sapphire (aluminum(III) oxide), interstitial H complexed with an Al-site vacancy, charge 0, spin 1, about C1 symmetry, nucleus: O with 4 Al at 1.86 to 2.05 Å, 4.7 Å from the atom with the most spin; r2SCAN on HSE06 geometries (remark: the ground state is unsure); nuclear quadrupole coupling constant of ¹⁷O 3.27 MHz; atomic spin population (Voronoi partitioning) 0.144 electrons
indium gallium zinc oxide in P2/m, In-site vacancy complexed with W incorporated on the In sublattice, Ga and Zn ordered in rows, charge +1, spin 1/2, on the In site with 6 O at a mean 2.19 Å and the In site with 6 O at a mean 2.19 Å, about C1 symmetry, nucleus: O with 1 Zn at 2.02 Å and 2 In at 2.22 to 2.23 Å, with the most spin; r2SCAN on HSE06 geometries; nuclear quadrupole coupling constant of ¹⁷O -12.5 MHz; atomic spin population (Voronoi partitioning) 0.809 electrons
monoclinic HfO2 in P21/c, interstitial Fe, charge 0, spin 1, about C1 symmetry, nucleus: O with 1 Fe at 2.04 Å and 4 Hf at 2.16 to 2.32 Å, 2.04 Å from the atom with the most spin; r2SCAN on HSE06 geometries; nuclear quadrupole coupling constant of ¹⁷O -2.18 MHz; atomic spin population (Voronoi partitioning) 0.003 electrons
ordered Hf$_{0.5}$Zr$_{0.5}$O$_2$ in Pc, interstitial N, polar orthorhombic phase, Hf and Zr in alternate (001) planes, charge -2, spin 1/2, about C1 symmetry, nucleus: O with 1 Zr at 2.05 Å and 2 Hf at 2.06 to 2.19 Å, 2.44 Å from the atom with the most spin; r2SCAN on HSE06 geometries (remark: this charge is never the stable one); nuclear quadrupole coupling constant of ¹⁷O 1.10 MHz; atomic spin population (Voronoi partitioning) 0.045 electrons
4H-carborundum, C-site vacancy complexed with O incorporated on the C sublattice, 4H polytype, charge +1, spin 1/2, on the hexagonal site of C and the quasi-cubic site of C, about Cs symmetry, nucleus: O with 3 Si at 1.84 to 1.85 Å, part of the defect, 3.71 Å from the atom with the most spin; r2SCAN on HSE06 geometries; nuclear quadrupole coupling constant of ¹⁷O 6.29 MHz; atomic spin population (Voronoi partitioning) -0.004 electrons
monoclinic ZrO2 in P21/c, interstitial O, charge -1, spin 1/2, about C1 symmetry, nucleus: O with 2 O at 2.04 to 2.32 Å and 3 Zr at 2.11 to 2.36 Å, part of the defect and with the most spin; r2SCAN on HSE06 geometries (remark: this charge is never the stable one); nuclear quadrupole coupling constant of ¹⁷O -8.05 MHz; atomic spin population (Voronoi partitioning) 0.574 electrons
β-Ga2O3 in C2/m, W on Ga's site, charge +2, spin 1/2, on the Ga site with 6 O at a mean 2.00 Å, about Cs symmetry, nucleus: O with 1 W at 1.91 Å and 2 Ga at 1.93 Å, 1.91 Å from the atom with the most spin; r2SCAN on HSE06 geometries; nuclear quadrupole coupling constant of ¹⁷O 3.73 MHz; atomic spin population (Voronoi partitioning) -0.006 electrons
low quartz (silicon(IV) oxide), interstitial H complexed with a Si-site vacancy, charge 0, spin 1/2, about C1 symmetry, nucleus: O with 2 Si at 1.69 to 1.70 Å, part of the defect, 2.9 Å from the atom with the most spin; r2SCAN on HSE06 geometries; nuclear quadrupole coupling constant of ¹⁷O -7.67 MHz; atomic spin population (Voronoi partitioning) 0.000 electrons